Calculated properties

The reaction Ru(dmpd)2 → C14H21Ru* + H* (by C-H scission; Ru(dmpd)2 = bis(2,4-dimethylpentadienyl)ruthenium) at a full inhibitor layer of acetylacetone (enol) (bound by Hacac → C5H7O2* + ½ H2; 2.5 per nm²) on Ru (0001), bare (1.57 nm² surface unit cell, gas-phase pressure of 10 Pa) was studied in transition-state theory on rev-vdW-DF2//r2SCAN+rVV10 (remark: not checked against measurements; an unconfirmed saddle; assumes that the H is carried off; the inhibitors move aside, over an unknown barrier; with estimated vibrations), where its log10 of the net rate per site in s⁻¹, ignoring competing reactions (150 °C) equals -6.6, its log10 of the net rate per site in s⁻¹, ignoring competing reactions (250 °C) equals -5.9 and its log10 of the net rate per site in s⁻¹, ignoring competing reactions (350 °C) equals -5.4. Within transition-state theory on r2SCAN+rVV10, the reaction Hf(NEtMe)4 → C12H31HfN4* + H* (by C-H scission; Hf(NEtMe)4 = tetrakis(ethylmethylamido)hafnium) on bare W(110) (1.13 nm² cell, gas at 10 Pa) (remark: this method missed its lab check on sticking probabilities; crowded by its periodic images) is found to have a log10 of the net rate per site in s⁻¹, ignoring competing reactions (150 °C) of 4.1, a log10 of the net rate per site in s⁻¹, ignoring competing reactions (250 °C) of 4.1, a log10 of the net rate per site in s⁻¹, ignoring competing reactions (350 °C) of 4.0 and a log10 of the net rate per site in s⁻¹, ignoring competing reactions (450 °C) of 4.0. Within transition-state theory on r2SCAN+rVV10, the reaction Mo(CO)6 → Mo(CO)5* + CO on Cu<sub>2</sub>O(100) with 5.6 bridging OH per 100 Å² (model for the native oxide on copper) (1.43 nm² surface unit cell, gas-phase pressure of 10 Pa) (remark: this method missed its lab check on sticking probabilities) is found to have a log10 of the net rate per site in s⁻¹, ignoring competing reactions (150 °C) of -5.4, a log10 of the net rate per site in s⁻¹, ignoring competing reactions (250 °C) of -4.6, a log10 of the net rate per site in s⁻¹, ignoring competing reactions (350 °C) of -3.9 and a log10 of the net rate per site in s⁻¹, ignoring competing reactions (450 °C) of -3.5. The reaction Si-H* + TiI4 → Si-I* + TiHI3 on Si(100)-(2×1), with one H on each dimer atom (1.18 nm² cell, gas at 10 Pa) was studied in transition-state theory on rev-vdW-DF2//r2SCAN+rVV10 (remark: this method missed its lab check on sticking probabilities), where its log10 of the net rate per site in s⁻¹, ignoring competing reactions (150 °C) equals -8.7, its log10 of the net rate per site in s⁻¹, ignoring competing reactions (250 °C) equals -7.3, its log10 of the net rate per site in s⁻¹, ignoring competing reactions (350 °C) equals -6.4 and its log10 of the net rate per site in s⁻¹, ignoring competing reactions (450 °C) equals -5.6. Within transition-state theory on optB88-vdW//r2SCAN+rVV10, the reaction C6H15Si* + H2 → C6H16Si + H* at a full inhibitor layer of butyl(dimethylamino)dimethylsilane (bound by SiMe2(nBu)(NMe2) + H* → SiC6H15* + C2H7N; 0.7 per nm²) on methylated amorphous SiO2 (a model of SiOCH), with 2.8 Si-CH3 and 1.4 OH per nm² (1.45 nm² cell, gas at 10 Pa) (remark: r2SCAN+rVV10 missed its lab check on layers' densities and losses; one patch of a glass that a learned potential made; the slab may have a lower form) is found to have a log10 of the net rate per site in s⁻¹, ignoring competing reactions (150 °C) of -28.0, a log10 of the net rate per site in s⁻¹, ignoring competing reactions (250 °C) of -22.2, a log10 of the net rate per site in s⁻¹, ignoring competing reactions (350 °C) of -18.2 and a log10 of the net rate per site in s⁻¹, ignoring competing reactions (450 °C) of -15.3. Within transition-state theory on optB88-vdW//r2SCAN+rVV10, the reaction O-H* + HfCpCl3 → O-HfCl3* + CpH (HfCpCl3 = trichloro(cyclopentadienyl)hafnium) at a full inhibitor layer of (dimethylamino)trimethylsilane (bound by SiMe3(NMe2) + H* → SiC3H9* + C2H7N; 2.5 per nm²) on amorphous HfO<sub>2</sub> surface with an OH density of 6.7 nm⁻² (1.19 nm² surface unit cell, gas-phase pressure of 10 Pa) (remark: not checked against measurements; one patch of a glass that a learned potential made; with estimated vibrations) is found to have a log10 of the net rate per site in s⁻¹, ignoring competing reactions (150 °C) of -10.8, a log10 of the net rate per site in s⁻¹, ignoring competing reactions (250 °C) of -9.1 and a log10 of the net rate per site in s⁻¹, ignoring competing reactions (350 °C) of -8.0. The reaction [C4H9S]* + TiCl4 → Cl* + [C4H9S]TiCl3 at a full inhibitor layer of butanethiol (bound by BuSH + OH* → C4H9S* + H2O; 2.7 per nm²) on amorphous TiO<sub>2</sub> surface with an OH density of 4.1 nm⁻² (1.46 nm² surface unit cell, gas-phase pressure of 10 Pa) was studied in transition-state theory on HSE06-D3(BJ)//r2SCAN+rVV10 (remark: not checked against measurements; in the adsorbed product the ligand only bridges to the surface; no saddle was found; one patch of a glass that a learned potential made; the products lie above the transition state; with estimated vibrations), where its log10 of the net rate per site in s⁻¹, ignoring competing reactions (150 °C) equals -6.5, its log10 of the net rate per site in s⁻¹, ignoring competing reactions (250 °C) equals -2.2 and its log10 of the net rate per site in s⁻¹, ignoring competing reactions (350 °C) equals 1.3. The reaction Ru(C6H6)(chd) → C12H13Ru* + H* (by C-H scission; Ru(C6H6)(chd) = (benzene)(1,3-cyclohexadiene)ruthenium) on bare Co(0001) (0.84 nm² cell, gas at 10 Pa) was studied in transition-state theory on optB88-vdW//r2SCAN+rVV10 (remark: r2SCAN+rVV10 missed its lab check on sticking probabilities; a higher saddle may lie on the way; assumes that the H is carried off; crowded by its periodic images; the adsorbed molecule has a nearly broken bond), where its log10 of the net rate per site in s⁻¹, ignoring competing reactions (150 °C) equals 0.4, its log10 of the net rate per site in s⁻¹, ignoring competing reactions (250 °C) equals 2.8, its log10 of the net rate per site in s⁻¹, ignoring competing reactions (350 °C) equals 3.9 and its log10 of the net rate per site in s⁻¹, ignoring competing reactions (450 °C) equals 4.0. The reaction [C6H6N]* + Ru(tmm)(CO)3 → [C6H6N]Ru(tmm)(CO)2* + CO (Ru(tmm)(CO)3 = tricarbonyl(trimethylenemethane)ruthenium) at a full inhibitor layer of aniline (bound by aniline → C6H6N* + ½ H2; 4.5 per nm²) on clean TiN(100) (1.78 nm² surface unit cell, gas-phase pressure of 10 Pa) was studied in transition-state theory on r2SCAN+rVV10 (remark: not checked against measurements; from a constrained structure, not a true saddle; its electronic state is in doubt; the final products' energy is unknown; with estimated vibrations), where its log10 of the net rate per site in s⁻¹, ignoring competing reactions (150 °C) equals -65.5, its log10 of the net rate per site in s⁻¹, ignoring competing reactions (250 °C) equals -53.5 and its log10 of the net rate per site in s⁻¹, ignoring competing reactions (350 °C) equals -45.2. Within transition-state theory on rev-vdW-DF2//r2SCAN+rVV10, the reaction EtOH → OEt* + H* (by O-H scission; EtOH = ethanol) on model native oxide of Mo: a-MoO<sub>3</sub>, 4.1 OH nm⁻² (1.46 nm² surface unit cell, gas-phase pressure of 10 Pa) (remark: this method missed its lab check on sticking probabilities; a lower path may exist; one patch of a glass that a learned potential made; the product can fall back, so it assumes a further step that takes 1 s; with estimated vibrations) is found to have a log10 of the net rate per site in s⁻¹, ignoring competing reactions (150 °C) of -5.0, a log10 of the net rate per site in s⁻¹, ignoring competing reactions (250 °C) of -6.6, a log10 of the net rate per site in s⁻¹, ignoring competing reactions (350 °C) of -7.7 and a log10 of the net rate per site in s⁻¹, ignoring competing reactions (450 °C) of -8.5. Within transition-state theory on optB88-vdW//r2SCAN+rVV10, the reaction C4H10O3P* → C4H10O2P* + O* at a full inhibitor layer of butylphosphonic acid (bound by BuPO3H2 → PC4H10O3* + ½ H2; 5.9 per nm²) on bare Mo(110) (1.54 nm² cell) (remark: r2SCAN+rVV10 missed its lab check on layers' densities and losses; a structure isn't fully relaxed; faster ways of decomposing weren't searched; other bonds change too; the product can fall back, so it assumes a further step that takes 1 s; the products may lie far above their lowest places) is found to have a log10 of the net rate per site in s⁻¹, ignoring competing reactions (150 °C) of -3.7, a log10 of the net rate per site in s⁻¹, ignoring competing reactions (250 °C) of -1.3, a log10 of the net rate per site in s⁻¹, ignoring competing reactions (350 °C) of -1.0 and a log10 of the net rate per site in s⁻¹, ignoring competing reactions (450 °C) of -0.9. The reaction O-H* + WCl5 → O-WCl4* + HCl on amorphous Al<sub>2</sub>O<sub>3</sub> surface with an OH density of 7.2 nm⁻² (1.11 nm² surface unit cell, gas-phase pressure of 10 Pa) was studied in transition-state theory on rev-vdW-DF2//r2SCAN+rVV10 (remark: this method missed its lab check on sticking probabilities; a lower path may exist; includes a surface proton's move; one patch of a glass that a learned potential made; the adsorbed molecule has a nearly broken bond; the slab has a lower form; with estimated vibrations), where its log10 of the net rate per site in s⁻¹, ignoring competing reactions (150 °C) equals 3.9, its log10 of the net rate per site in s⁻¹, ignoring competing reactions (250 °C) equals 4.1, its log10 of the net rate per site in s⁻¹, ignoring competing reactions (350 °C) equals 4.0 and its log10 of the net rate per site in s⁻¹, ignoring competing reactions (450 °C) equals 4.0. Within transition-state theory on r2SCAN+rVV10, the reaction HfCp(NMe2)3 → C11H22HfN3* + H* (by C-H scission; HfCp(NMe2)3 = (cyclopentadienyl)tris(dimethylamido)hafnium) at a full inhibitor layer of 1-hexyne (bound by BuCCH → C6H9* + ½ H2; 6.1 per nm²) on Cu (111), bare (1.48 nm² surface unit cell, gas-phase pressure of 10 Pa) (remark: not checked against measurements; a surface atom is drawn up, over an unknown barrier; from a constrained structure, not a true saddle; the final products' energy is unknown; with estimated vibrations) is found to have a log10 of the net rate per site in s⁻¹, ignoring competing reactions (150 °C) of -53.3, a log10 of the net rate per site in s⁻¹, ignoring competing reactions (250 °C) of -43.6 and a log10 of the net rate per site in s⁻¹, ignoring competing reactions (350 °C) of -37.0. Within transition-state theory on r2SCAN+rVV10, the reaction MoCl5 → MoCl4* + Cl* at a full inhibitor layer of pyridine (bound by pyridine → C5H4N* + H*; 3.8 per nm²), less one molecule per cell, on bare C54-TiSi<sub>2</sub>(001) slab (1.57 nm² surface unit cell, gas-phase pressure of 10 Pa) (remark: not checked against measurements; other bonds change too; the inhibitors move aside, over an unknown barrier; the slab has a lower form; with estimated vibrations) is found to have a log10 of the net rate per site in s⁻¹, ignoring competing reactions (250 °C) of 4.1, a log10 of the net rate per site in s⁻¹, ignoring competing reactions (400 °C) of 4.1 and a log10 of the net rate per site in s⁻¹, ignoring competing reactions (550 °C) of 4.0. Within transition-state theory on rev-vdW-DF2//r2SCAN+rVV10, the reaction Ru(tmm)(CO)3 → Ru(tmm)(CO)2* + CO (Ru(tmm)(CO)3 = tricarbonyl(trimethylenemethane)ruthenium) at a full inhibitor layer of acetylacetone (enol) (bound by Hacac + NH2* → C5H7O2* + NH3; 3.4 per nm²) on amorphous Si3N4 with 4.3 NH2 and 4.3 NH per nm² (1.16 nm² cell, gas at 10 Pa) (remark: not checked against measurements; from a constrained structure, not a true saddle; its edge-sharing tetrahedra may be unusually reactive; one patch of a glass that a learned potential made; the final products' energy is unknown; the slab has a lower form; with estimated vibrations) is found to have a log10 of the net rate per site in s⁻¹, ignoring competing reactions (150 °C) of -72.7, a log10 of the net rate per site in s⁻¹, ignoring competing reactions (250 °C) of -58.9 and a log10 of the net rate per site in s⁻¹, ignoring competing reactions (350 °C) of -49.4. The reaction Mo(MeCp)(CO)2(NO) → Mo(MeCp)(CO)(NO)* + CO (Mo(MeCp)(CO)2(NO) = dicarbonyl(methylcyclopentadienyl)(nitrosyl)molybdenum) on hydroxylated monoclinic ZrO2(-111), with 4.5 bridging OH per nm² (1.33 nm² cell, gas at 10 Pa) was studied in transition-state theory on optB88-vdW//r2SCAN+rVV10 (remark: r2SCAN+rVV10 missed its lab check on sticking probabilities; a lower path may exist), where its log10 of the net rate per site in s⁻¹, ignoring competing reactions (150 °C) equals -1.3, its log10 of the net rate per site in s⁻¹, ignoring competing reactions (250 °C) equals -1.5, its log10 of the net rate per site in s⁻¹, ignoring competing reactions (350 °C) equals -1.6 and its log10 of the net rate per site in s⁻¹, ignoring competing reactions (450 °C) equals -1.6.